We ran LDA on r2SCAN+rVV10 geometries on a ferroelectric Pca2_1 ZrO2(001) film sandwiched between Mo(110) electrodes under short-circuit conditions (8 cation planes thick, bcc Mo strained to fit the film, abrupt single-domain model, polarization counted from cubic fluorite, with 1/2 O added and 1/2 H added for each outermost cation at its top interface) (remark: not checked against measurements; such voltages were far off in lab checks, mostly with the wrong sign) and found that its built-in potential Vbi (n-type Schottky barrier at the top electrode minus that at the bottom, at D = 0) is -0.10 V. When a shorted MIM capacitor with a wurtzite Al0.67Sc0.33N(0001) dielectric and Pt(111) electrodes (8 cation planes thick, ordered alloy with zigzag chains of the rarer cation, fcc Pt strained to fit the film, single domain, with In in place of all the outermost cations at its top interface) is calculated with r2SCAN+rVV10 (remark: not checked against measurements; a band edge is near the Fermi level in r2SCAN+rVV10, so carriers may spill into the film; an interface reacted; such voltages were far off in lab checks, mostly with the wrong sign), the built-in potential Vbi (n-type Schottky barrier at the top electrode minus that at the bottom, at D = 0) is 0.88 V. We ran TASK on r2SCAN+rVV10 geometries on a polar orthorhombic Hf0.5Zr0.5O2(111) thin film (space group Pca2_1) with iridium (111) top and bottom electrodes shorted together (6 cation planes thick, ordered alloy, fcc Ir strained to fit the film, abrupt single-domain model, polarization counted from cubic fluorite, with 1/2 O removed and 1/2 F added for each outermost cation at its top interface) (remark: not checked against measurements; such voltages were far off in lab checks, mostly with the wrong sign) and found that its built-in potential Vbi (n-type Schottky barrier at the top electrode minus that at the bottom, at D = 0) is -0.24 V. When a shorted capacitor of polar (Pca21) Hf0.5Zr0.5O2 (001) between W(110) electrodes (8 cation planes thick, ordered alloy, bcc W strained to fit the film, abrupt single-domain model, polarization counted from cubic fluorite, with Ru in place of the metal of the electrode's first plane at its top interface) is calculated with RPBE on r2SCAN+rVV10 geometries (remark: not checked against measurements; an electrode reconstructed; such voltages were far off in lab checks, mostly with the wrong sign), the built-in potential Vbi (n-type Schottky barrier at the top electrode minus that at the bottom, at D = 0) is 0.34 V. We ran LDA on r2SCAN+rVV10 geometries on a ferroelectric Pca2_1 Hf0.5Zr0.5O2(111) film sandwiched between Ru(0001) electrodes under short-circuit conditions (6 cation planes thick, ordered alloy, hcp Ru strained to fit the film, abrupt single-domain model, polarization counted from cubic fluorite, with Ta in place of the metal of the electrode's first plane at its top interface) (remark: not checked against measurements; an electrode reconstructed; such voltages were far off in lab checks, mostly with the wrong sign) and found that its built-in potential Vbi (n-type Schottky barrier at the top electrode minus that at the bottom, at D = 0) is -0.56 V. When a polar orthorhombic Hf0.5Zr0.5O2(111) thin film (space group Pca2_1) with platinum (111) top and bottom electrodes shorted together (6 cation planes thick, ordered alloy, fcc Pt strained to fit the film, abrupt single-domain model, polarization counted from cubic fluorite, with 1/2 O removed and 1/2 N added for each outermost cation at its top interface) is calculated with TASK on r2SCAN+rVV10 geometries (remark: not checked against measurements; an electrode reconstructed; such voltages were far off in lab checks, mostly with the wrong sign), the built-in potential Vbi (n-type Schottky barrier at the top electrode minus that at the bottom, at D = 0) is -0.27 V.